We ran r2SCAN meta-GGA on La₂Mn₃RhP₄ (P4̄m2) and found that its ΔH_f is -1.07 eV atom⁻¹.
When Rh7Te (Fm-3m) is calculated with r2SCAN meta-GGA, the ΔH_f is -0.01 eV atom⁻¹.
We ran r2SCAN meta-GGA on LiBaUN₃ (P2₁/m) and found that its ΔH_f is -1.25 eV atom⁻¹.
When Eu₂ScSbO₆ (Fm3̄m) is calculated with r2SCAN meta-GGA, the ΔH_f is -2.89 eV atom⁻¹.
When C₁₂H₉ClMnN₈ (P1̄) is calculated with r²SCAN+rVV10, the ΔH_f is 0.06 eV atom⁻¹.
We ran r2SCAN meta-GGA on V3Fe2 (P4/mmm) and found that its ΔH_f is -0.07 eV atom⁻¹.
When Sc2TiVO6 (R3) is calculated with r²SCAN+U, the ΔH_f is -3.39 eV atom⁻¹.
When ScNi₂RuC (P4/mmm) is calculated with r2SCAN meta-GGA, the ΔH_f is -0.30 eV atom⁻¹.
We ran r2SCAN meta-GGA on KInGe (P4/nmm) and found that its ΔH_f is -0.24 eV atom⁻¹.
When Ni8InSn2 (Immm) is calculated with r2SCAN meta-GGA, the ΔH_f is -0.05 eV atom⁻¹.
We ran r²SCAN+rVV10 on CsNpCuPo₃ (Cmcm) and found that its ΔH_f is -0.76 eV atom⁻¹.
We ran r2SCAN meta-GGA on LiMg₄Fe₂H₁₃ (P6₃/mmc) and found that its ΔH_f is -0.33 eV atom⁻¹.
We ran r2SCAN meta-GGA on Ni2Pd9Ag (P4/mmm) and found that its ΔH_f is 0.00 eV atom⁻¹.
When Ba₃Al₂SnSi (Imm2) is calculated with r2SCAN meta-GGA, the ΔH_f is -0.54 eV atom⁻¹.
We ran r²SCAN+rVV10 on TlPuS₂ (P6₃/mmc) and found that its ΔH_f is -1.51 eV atom⁻¹.
We ran r2SCAN meta-GGA on Zr₃Co₈Cu (R3m) and found that its ΔH_f is -0.17 eV atom⁻¹.